magnesium zinc oxide MgZn₂O₃ in No. 156, (112̄0) facet, 9.8 Å slab
functional: HSEsol
IP: 6.7 eV

Hf₄Se₃S₅, free-standing 2D crystal
functional: TPSS
IP: 5.9 eV

tungsten trisulfide (WS₃) in No. 130, free-standing 2D crystal, layer count 3
functional: GGA-PBE
IP: 5.8 eV

WPSb in Cmc21, (010) surface, 6.0 Å film
functional: GGA-PBEsol
IP: 4.8 eV

BiSbSeTe₂ in No. 11, free-standing 2D crystal, 1L
functional: PBE+D3(BJ)
IP: 5.1 eV

cesium rubidium hydride CsRbH₂ in No. 166, (112̄0) facet, 6.6 Å slab
functional: PBE+D3(BJ)
IP: 2.6 eV

thortveitite-type indium germanate in No. 12, (110) facet, 5.3 Å slab
functional: HSE06@PBE
IP: 8.8 eV

α-mercurous molybdate in No. 15, free-standing 2D crystal, 1L
functional: rev-vdW-DF2
IP: 7.2 eV

In₂TeS, free-standing 2D crystal
functional: HSE06
IP: 5.7 eV

MoSSe, free-standing 2D crystal
functional: LDA
IP: 5.7 eV

gamma-aluminum hydride, (010) facet, 11.0 Å slab
functional: GGA-PBEsol
IP: 6.2 eV

sodium yttrium sulfide (NaYS₂) in No. 166, (112̄0) facet, 3.9 Å slab
functional: HSE06@PBE
IP: 6.3 eV